{"compound": "gallium monobromide", "space_group": "Cmcm", "method": "r²SCAN+rVV10", "calculated density [g/cm^3]": 4.70, "ΔE vs. competing phases [meV per atom]": 109, "E_coh [eV atom⁻¹]": 2.78}
{"compound": "Mg2Hg", "space_group": "Pnma", "method": "r²SCAN+rVV10", "calculated density [g/cm^3]": 6.72, "ΔE vs. competing phases [meV per atom]": -13, "E_coh [eV atom⁻¹]": 1.69, "N(EF) [per eV per atom]": 0.33}
{"compound": "ZrW2", "space_group": "Fd-3m", "lab value": "density 14.31 g/cm³ (Cu2Mg type)", "method": "r2SCAN", "calculated density [g/cm^3]": 13.72, "ΔE vs. competing phases [meV per atom]": -135, "E_coh [eV atom⁻¹]": 7.34, "N(EF) [per eV per atom]": 0.39}
{"compound": "dysprosium trichloride", "space_group": "Cmcm", "lab value": "DyCl3 (C2/m): density 3.67 g/cm³ (273 K)", "method": "r²SCAN+rVV10", "calculated density [g/cm^3]": 4.76, "ΔE vs. competing phases [meV per atom]": -792}
{"compound": "Cu8As", "space_group": "I4/mmm", "method": "r²SCAN+rVV10", "calculated density [g/cm^3]": 9.09, "ΔE vs. competing phases [meV per atom]": 21, "E_coh [eV atom⁻¹]": 3.99, "N(EF) [per eV per atom]": 0.32}
{"compound": "TiNb4Mo3", "space_group": "Pmmm", "method": "r2SCAN", "calculated density [g/cm^3]": 8.72, "ΔE vs. competing phases [meV per atom]": 22, "E_coh [eV atom⁻¹]": 6.00, "N(EF) [per eV per atom]": 0.94}
{"compound": "Zn5Se4S", "space_group": "P3m1", "method": "r²SCAN+rVV10", "calculated density [g/cm^3]": 5.14, "ΔE vs. competing phases [meV per atom]": 12, "E_coh [eV atom⁻¹]": 3.08}
{"compound": "BiSb3Se6", "space_group": "P21/m", "method": "r²SCAN+rVV10", "calculated density [g/cm^3]": 6.13, "ΔE vs. competing phases [meV per atom]": 23, "E_coh [eV atom⁻¹]": 3.02}
{"compound": "RbTlHfSe3", "space_group": "P21/m", "method": "r²SCAN+rVV10", "calculated density [g/cm^3]": 6.70, "ΔE vs. competing phases [meV per atom]": 1, "E_coh [eV atom⁻¹]": 4.29}
{"compound": "ZrMn6Ga2Sn4", "space_group": "P6/mmm", "method": "r2SCAN", "calculated density [g/cm^3]": 7.36, "ΔE vs. competing phases [meV per atom]": 50, "E_coh [eV atom⁻¹]": 3.52, "N(EF) [per eV per atom]": 0.56}
{"compound": "TiFe6Ga6", "space_group": "Immm", "method": "r2SCAN", "calculated density [g/cm^3]": 7.48, "ΔE vs. competing phases [meV per atom]": -6, "E_coh [eV atom⁻¹]": 4.04, "N(EF) [per eV per atom]": 0.42}
{"compound": "CsCl-type ScZn", "method": "r2SCAN", "calculated density [g/cm^3]": 4.96, "E_coh [eV atom⁻¹]": 3.16, "N(EF) [per eV per atom]": 0.747}